EAM (force field) gives AgCu2Al4 in R-3m a volume per atom of 15.5 Å³/atom.
DFT (PBEsol) gives CrCu5As in P4/mmm (remark: not the ground state; doubtful) a magnetocrystalline anisotropy energy (MAE, easy axis positive) of -0.012 meV/atom.
optB88-vdW gives YRh2B2C in I4/mmm a volume per atom of 12.4 Å³/atom.
DFT (r2SCAN) gives ordered MnIn0.2Al0.8 in P4/mmm an average DOS within approximately ±0.2 eV of the Fermi level of 0.460 states/eV per atom, a spin polarisation in the vicinity of the Fermi level of -34.56 % and a largest local magnetic moment (spin contribution) of 2.834 μB.
DFT (PBEsol) gives Ni2Fe2Co3 in R3m a volume per atom of 10.6 Å³/atom.
r2SCAN+rVV10 gives Nb3Cu in Cmmm a volume per atom of 16.3 Å³/atom.
MACE-MPA-0 (machine-learned potential) predicts that TiBi2AlO6 in R3 has an elastic modulus C44 of 40.04 GPa, an isotropic Poisson ratio (VRH) of 0.334, a longitudinal sound speed in the polycrystalline material of 4.589 km/s, an aggregate shear-wave velocity V_S of 2.292 km/s and a Debye temperature from elastic wave velocities of 333.9 K.
vdW-DF2 gives AgSnSb in P3m1 (+0.5% biaxial strain in the (0001) plane) an average DOS within approximately ±0.2 eV of the Fermi level of 0.541 states/eV per atom, an average Fermi velocity of 6.844 10⁵ m/s, a strain-induced change in total energy of 0.037 meV/atom and a direction-averaged in-plane stress σ_ip (positive for tension) of 0.133 GPa.